| compound | case | theory | remark | initial-state O 1s binding-energy shift (relative to its element's mean in the defect-free film) [eV] | initial-state O 1s binding-energy shift (relative to the same atom without the defect) [eV] |
|---|---|---|---|---|---|
| melt-quenched amorphous InGaZnO₄ (quench rate 3 K/ps) | O atom (bonded to 2 In, 1 Ga and 1 Zn; 3.70 Å from the defect) at interstitial H (charge +1; as a hydroxyl; nearest metals Ga at 2.3 Å, In at 2.5 Å, In at 2.8 Å, In at 3.1 Å and Zn at 3.2 Å) | r²SCAN | not checked against measurements; a learned potential made the glass; without the cell's charged background, about 0.2 eV higher per unit of positive charge; with the core hole its sign may differ | 0.17 | -0.05 |
| amorphous In-Ga-Zn oxide (In:Ga:Zn = 3:1:2) | O atom (bonded to 3 In and 1 Zn; 3.62 Å from the defect) at an O vacancy (charge 0; the missing O was bonded to 2 In and 1 Ga; nearest metals Ga at 1.5 Å, In at 1.8 Å, In at 2.5 Å, Ga at 3.4 Å and Zn at 3.5 Å) | r²SCAN | not checked against measurements; a learned potential made the glass; with the core hole its sign may differ | 0.25 | -0.13 |
| In-Ga-Zn oxide (amorphous, 1:1:2 metal atomic ratio) | O atom (bonded to 2 In, 1 Ga and 1 Zn; 2.70 Å from the defect) at an O vacancy (charge 0; the missing O was bonded to 2 In and 1 Ga; nearest metals In at 2.0 Å, In at 2.4 Å, Ga at 2.6 Å, Zn at 3.1 Å and In at 3.8 Å) | r²SCAN | not checked against measurements; a learned potential made the glass; with the core hole its sign may differ | 0.62 | 0.37 |
| In-Ga-Zn oxide (amorphous, 1:2:1 metal atomic ratio) | O atom (bonded to 2 In and 1 Ga; 3.29 Å from the defect) at interstitial H (charge -1; as H on metal; nearest metals Zn at 1.6 Å, Ga at 1.8 Å, In at 3.1 Å, Ga at 3.2 Å and Ga at 3.2 Å) | r²SCAN | not checked against measurements; a learned potential made the glass; usually not the lowest form at this charge; without the cell's charged background, about 0.2 eV higher per unit of positive charge; with the core hole its sign may differ | -0.20 | 0.13 |
| amorphous GaZnO_x (Ga/Zn = 5/1) | O atom (bonded to 3 Ga; 2.83 Å from the defect) at interstitial H (charge -1; as a hydroxyl; nearest metals Ga at 2.3 Å, Zn at 2.4 Å, Ga at 2.5 Å, Ga at 2.6 Å and Ga at 2.7 Å) | r²SCAN | not checked against measurements; a learned potential made the glass; metals trap two of the electrons, and in HSE06 such forms are almost never as stable as charge +1; includes a lasting rearrangement of the glass; without the cell's charged background, about 0.2 eV higher per unit of positive charge; with the core hole its sign may differ | 0.17 | 0.13 |
| amorphous GaZnO_x (Ga/Zn = 1/2) | O atom (bonded to 4 Zn; 3.14 Å from the defect) at interstitial H (charge +1; as a hydroxyl; nearest metals Ga at 2.4 Å, Zn at 2.5 Å, Zn at 2.5 Å, Zn at 2.6 Å and Zn at 2.8 Å) | r²SCAN | not checked against measurements; a learned potential made the glass; includes a lasting rearrangement of the glass; without the cell's charged background, about 0.2 eV higher per unit of positive charge; with the core hole its sign may differ | -0.40 | 0.08 |
| In-Ga-Zn oxide (amorphous, 1:1:4 metal atomic ratio) | O atom (bonded to 1 In, 1 Ga and 1 Zn; to 1 In, 1 Ga and 2 Zn without the defect; 3.53 Å from the defect) at interstitial H (charge +1; as a hydroxyl; nearest metals Ga at 2.5 Å, Zn at 2.5 Å, Zn at 2.5 Å, Zn at 2.6 Å and Zn at 2.9 Å) | r²SCAN | not checked against measurements; a learned potential made the glass; without the cell's charged background, about 0.2 eV higher per unit of positive charge; with the core hole its sign may differ | -0.01 | 0.05 |
| In-Ga-Zn oxide (amorphous, 2:1:1 metal atomic ratio) | O atom (bonded to 3 In and 1 Ga; 2.97 Å from the defect) at an O vacancy holding one H (charge +1; as H on metal; the missing O was bonded to 2 In and 1 Ga; nearest metals In at 2.1 Å, In at 2.1 Å, Ga at 2.8 Å, Zn at 3.7 Å and Ga at 3.9 Å) | r²SCAN | not checked against measurements; a learned potential made the glass; includes a lasting rearrangement of the glass; without the cell's charged background, about 0.2 eV higher per unit of positive charge; with the core hole its sign may differ | 0.21 | 0.04 |